Simulation summary

Compound  Space group  System  Theory  Remark  Result
In2GaAlSe6  P-6m2, no. 187  -  GGA-PBE  -  lowest ω_opt(Γ) (< 0 if imaginary) -120.1 cm-1
Sr2AsF  P4/mmm, no. 123  under biaxial strain of -2% in the (001) plane  SevenNet-l3i5 (machine-learned potential)  -  lowest ω_opt(Γ) (< 0 if imaginary) 33.19 cm-1
Ti2N2IBr  Pmm2  -  DFT-LDA  -  lowest ω_opt(Γ) (< 0 if imaginary) 62.93 cm-1
LuYAl2O6  Fm-3m  -  MACE-MPA-0 (machine-learned potential)  -  lowest ω_opt(Γ) (< 0 if imaginary) -300.6 cm-1
MnCo2  P-3m1, no. 164  -  DFT-LDA  -  lowest ω_opt(Γ) (< 0 if imaginary) 133.7 cm-1
C7Sn  P3m1, no. 156  -  PET-OMat-S (machine-learned potential)  -  lowest ω_opt(Γ) (< 0 if imaginary) 67.78 cm-1
CsPbBr2Cl  P4/mmm, no. 123  under biaxial strain of +1% in the (110) plane  DFT-LDA  -  lowest ω_opt(Γ) (< 0 if imaginary) -40.72 cm-1
Au2Ga2SbBi3  Pm, no. 6  -  MACE-MPA-0 (machine-learned potential)  -  lowest ω_opt(Γ) (< 0 if imaginary) 24.51 cm-1
NbWMo2S8  P-6m2, no. 187  -  GFN1-xTB (tight binding)  doubtful: it relaxed to a cell whose proportions differ from the given one's by over 8%  lowest ω_opt(Γ) (< 0 if imaginary) 10.24 cm-1
GeSi5  I-4m2  -0.75% biaxial strain in the (001) plane  GFN1-xTB (tight binding)  -  lowest ω_opt(Γ) (< 0 if imaginary) 94.78 cm-1
Cr3Si  Fm-3m, no. 225  -  SevenNet-l3i5 (machine-learned potential)  -  lowest ω_opt(Γ) (< 0 if imaginary) 113.8 cm-1
AsTe  Fm-3m  +1.6% uniaxial strain along [111]  PBE+D3  -  lowest ω_opt(Γ) (< 0 if imaginary) 139.5 cm-1
MgCd2SeTe2  P3m1, no. 156  uniaxial [1-100] strain of -1.6%  GGA-PBEsol  -  lowest ω_opt(Γ) (< 0 if imaginary) 26.12 cm-1
Pb2SSe  P4/nmm, no. 129  -  r2SCAN+rVV10  -  lowest ω_opt(Γ) (< 0 if imaginary) 13.17 cm-1
CoSnSb2  R3m  -  PET-OMat-S (machine-learned potential)  -  lowest ω_opt(Γ) (< 0 if imaginary) 29.85 cm-1
CdGeCl6  -  sheet, on the lattice of CdSiCl6  MACE-MPA-0 (machine-learned potential)  -  lowest ω_opt(Γ) (< 0 if imaginary) 47.74 cm-1
Sn2ZrTiO6  P4mm, no. 99  -  MACE-MPA-0 (machine-learned potential)  doubtful: it relaxed to a cell whose proportions differ from the given one's by over 8%  lowest ω_opt(Γ) (< 0 if imaginary) -38.89 cm-1
Tl2MnCoBr6  P-3m1, no. 164  -  PET-OMat-S (machine-learned potential)  -  lowest ω_opt(Γ) (< 0 if imaginary) -29.86 cm-1
L10 PdPt  -  -  PET-OMat-S (machine-learned potential)  -  lowest ω_opt(Γ) (< 0 if imaginary) 137.8 cm-1
K5AgSe3  P-62m, no. 189  under biaxial strain of +0.75% in the (0001) plane  GGA-PBEsol  -  lowest ω_opt(Γ) (< 0 if imaginary) 31.78 cm-1
In2AlP3  I-4m2  -  PBE+D3(BJ)  -  lowest ω_opt(Γ) (< 0 if imaginary) 61.24 cm-1
InTe  P-6m2, no. 187  under biaxial strain of -1.5% in the (0001) plane  PBE+D3(BJ)  -  lowest ω_opt(Γ) (< 0 if imaginary) 19.47 cm-1
SrTi2SnS6  P4/mmm, no. 123  -  PET-OMAD-S (machine-learned potential)  -  lowest ω_opt(Γ) (< 0 if imaginary) -142.3 cm-1
AlBAs2  R3m, no. 160  -  PET-OMAD-S (machine-learned potential)  -  lowest ω_opt(Γ) (< 0 if imaginary) 81.64 cm-1
NbNiGe2Si2  C2, no. 5  -  PET-OMat-S (machine-learned potential)  -  lowest ω_opt(Γ) (< 0 if imaginary) -62.68 cm-1
YBiSbO4Br  I4/mmm, no. 139  -  GGA-PBEsol  -  lowest ω_opt(Γ) (< 0 if imaginary) 63.35 cm-1
Pb2SnI6  P-3m1, no. 164  -  r2SCAN+rVV10  -  lowest ω_opt(Γ) (< 0 if imaginary) 13.22 cm-1
Si5C3Ge2  P3m1  -  PET-MAD-S 1.6 (machine-learned potential)  -  lowest ω_opt(Γ) (< 0 if imaginary) 28.90 cm-1
La2CdMoO6  R-3, no. 148  -  MACE-MPA-0 (machine-learned potential)  -  lowest ω_opt(Γ) (< 0 if imaginary) 52.85 cm-1
Ba2ZrSnO6  P4/mmm  -1.2% biaxial strain in the (001) plane  GGA-PBEsol  -  lowest ω_opt(Γ) (< 0 if imaginary) 88.88 cm-1; ε∞ (isotropic average) 4.749; polarization-averaged long-wavelength refractive index 2.179; signed birefringence (nε − nω) 0.003
VS2  -  two-dimensional structure  SevenNet-0 (machine-learned potential)  -  lowest ω_opt(Γ) (< 0 if imaginary) 94.70 cm-1
WMo2  P-3m1  +3% uniaxial strain along [0001]  EAM (force field)  -  lowest ω_opt(Γ) (< 0 if imaginary) 163.2 cm-1